DFT results

[GGA-PBEsol] CaZrSeO₆ (P312, #149), under biaxial strain of +1.6% in the (112̄0) plane: strain energy = 2.691 meV atom⁻¹, average of the two in-plane principal stresses (tension taken as positive) = 2.341 GPa
[r2SCAN+rVV10] SnSeTe, 2D sheet, +1% equibiaxial in-plane strain: strain energy = 1.280 meV atom⁻¹, mean in-plane stress (σxx + σyy)/2 (negative in compression) = 0.857 N/m
[PET-OMat-S (machine-learned potential)] fluorite-type PtSn2 (Fm-3m), +1.5% biaxial strain in the (111) plane, other dimensions held: strain energy = 5.764 meV atom⁻¹, average of the two in-plane principal stresses (tension taken as positive) = 2.562 GPa
[GGA-PBEsol] NiFe₃O₆ (Cmmm, #65), -3% uniaxial strain parallel to [001] (remark: doubtful): strain energy = 6.899 meV atom⁻¹, applied uniaxial stress (σ > 0 for tension) = -8.346 GPa
[MEAM (force field)] C4Si (R3m), +2.4% uniaxial strain along [0001], other dimensions held: strain energy = 7.616 meV atom⁻¹, applied uniaxial stress (σ > 0 for tension) = 14.72 GPa
[SOGGA] Cu₂CdGeS₂Te₂ (Fmm2, #42), +0.75% uniaxial strain parallel to [001]: strain energy = 0.138 meV atom⁻¹, applied uniaxial stress (σ > 0 for tension) = 0.296 GPa
[HSE06] Hf₅Bi₄ (I4/m, #87), under biaxial strain of +1.6% in the (001) plane (remark: doubtful): strain energy = 4.708 meV atom⁻¹
[MACE-MPA-0 (machine-learned potential)] Mo₂Co₃Si₄ (Imm2, #44), +3.6% equibiaxial strain in (001), other strain components zero: strain energy = 45.81 meV atom⁻¹, average of the two in-plane principal stresses (tension taken as positive) = 13.55 GPa
[PET-MAD-S 1.6 (machine-learned potential)] BaRuPF (P4/nmm, #129), -1% uniaxial strain parallel to [100]: strain energy = 0.799 meV atom⁻¹, applied uniaxial stress (σ > 0 for tension) = -1.268 GPa
[SevenNet-l3i5 (machine-learned potential)] In₂F₃ (C2/m, #12), +1.5% equibiaxial strain in (001), other strain components zero: strain energy = 2.368 meV atom⁻¹, average of the two in-plane principal stresses (tension taken as positive) = 1.225 GPa
[SevenNet-0+D3(BJ) (machine-learned potential)] ordered Ba₀.₅Sr₀.₅ZrO₃ (Amm2, #38), under biaxial strain of -2% in the (100) plane: strain energy = 13.28 meV atom⁻¹, average of the two in-plane principal stresses (tension taken as positive) = -7.516 GPa
[r²SCAN] ordered HgSe₀.₇₅Te₀.₂₅ (R3m, #160), +2% equibiaxial strain in (0001), other strain components zero: strain energy = 7.779 meV atom⁻¹, average of the two in-plane principal stresses (tension taken as positive) = 1.947 GPa
[MS-B86bl] Hg2PoTe (P4/mmm), +3% uniaxial strain along [110] (remark: doubtful): strain energy = 5.842 meV atom⁻¹
[SevenNet-l3i5 (machine-learned potential)] A15 Cr₃Rh, +1% equibiaxial strain in (001), other strain components zero: strain energy = 4.294 meV atom⁻¹, average of the two in-plane principal stresses (tension taken as positive) = 5.328 GPa
[PET-OMat-S (machine-learned potential)] Rh6CuNiAl4 (I4/mmm), +1.2% biaxial strain in the (001) plane: strain energy = 3.310 meV atom⁻¹, average of the two in-plane principal stresses (tension taken as positive) = 3.315 GPa
[PET-OMAD-S (machine-learned potential)] 10H-zinc sulphide, +0.75% [112̄0]/[11̄00] shear strain: strain energy = 0.114 meV atom⁻¹, tangential stress = 0.255 GPa
[PET-OMat-S (machine-learned potential)] Lu₃ScHfN₄ (Cm, #8), +1.5% [010]/[100] shear strain: strain energy = 1.124 meV atom⁻¹, tangential stress = 1.672 GPa
[PET-OMat-S+D3(BJ) (machine-learned potential)] ordered Mg₀.₅Hg₀.₂₅Zn₀.₂₅S (I4̄2m, #121), +0.75% [100]/[001] shear strain: strain energy = 0.106 meV atom⁻¹, tangential stress = 0.208 GPa
[GGA-PBEsol] ordered Mg₀.₂₅Hg₀.₇₅S₀.₅Se₀.₅ (R3m, #160), under biaxial strain of +1% in the (0001) plane: strain energy = 1.429 meV atom⁻¹, average of the two in-plane principal stresses (tension taken as positive) = 0.891 GPa
[PET-OMat-S (machine-learned potential)] In3Ga4AlAs8 (Pm), -1% biaxial strain in the (010) plane: strain energy = 1.808 meV atom⁻¹, average of the two in-plane principal stresses (tension taken as positive) = -1.137 GPa
[r2SCAN+rVV10] β-TaNO, +1.5% [001]/[010] shear strain: strain energy = 0.880 meV atom⁻¹, tangential stress = 1.772 GPa
[optPBE-vdW] ordered SnS₀.₄Se₀.₂Te₀.₄ (R3̄m, #166), under biaxial strain of +1.6% in the (0001) plane: strain energy = 3.149 meV atom⁻¹, average of the two in-plane principal stresses (tension taken as positive) = 1.086 GPa
[PET-OMAD-S+D3(BJ) (machine-learned potential)] C₆H₄BBrO₂ (C2/c, #15), under biaxial strain of -2.25% in the (001) plane: strain energy = 1.276 meV atom⁻¹, average of the two in-plane principal stresses (tension taken as positive) = -0.933 GPa
[PET-OMat-S (machine-learned potential)] PuRu (Pm-3m), +2.4% uniaxial strain along [110]: strain energy = 1.851 meV atom⁻¹, applied uniaxial stress (σ > 0 for tension) = 1.313 GPa
[r²SCAN] Cu2GaAlSe4 (Aem2), +2.4% biaxial strain in the (001) plane: strain energy = 5.963 meV atom⁻¹, average of the two in-plane principal stresses (tension taken as positive) = 1.805 GPa
[GGA-PBEsol] half-Heusler YNiBi, under biaxial strain of +2% in the (001) plane: strain energy = 10.42 meV atom⁻¹, average of the two in-plane principal stresses (tension taken as positive) = 3.768 GPa
[PET-OMAD-S (machine-learned potential)] Y3PSb2 (P-3m1), +1.5% biaxial strain in the (0001) plane, other dimensions held: strain energy = 5.636 meV atom⁻¹, average of the two in-plane principal stresses (tension taken as positive) = 2.237 GPa
[GGA-PBEsol] Ti₅Co₂ (C2/c, #15), +2% uniaxial strain parallel to [010]: strain energy = 1.608 meV atom⁻¹, applied uniaxial stress (σ > 0 for tension) = 1.324 GPa
[GGA-PBEsol] In6TaVO8 (Pmm2), +0.8% biaxial strain in the (001) plane: strain energy = 0.362 meV atom⁻¹, average of the two in-plane principal stresses (tension taken as positive) = 0.437 GPa
[EAM (force field)] AlMo₅ (Cmmm, #65), +1.5% equibiaxial strain in (010), other strain components zero: strain energy = 9.755 meV atom⁻¹, average of the two in-plane principal stresses (tension taken as positive) = 6.296 GPa
[rVV10] C₇H₅NO₅ (P1̄, #2), +1.5% equibiaxial strain in (001), other strain components zero: strain energy = 0.579 meV atom⁻¹, average of the two in-plane principal stresses (tension taken as positive) = 0.616 GPa
[GGA-PBEsol] niobium metal, +5.4% [110]/[001] shear strain (remark: doubtful: the k-mesh, or the interpolation on it, may be too coarse): strain energy = 3.086 meV atom⁻¹, tangential stress = 0.937 GPa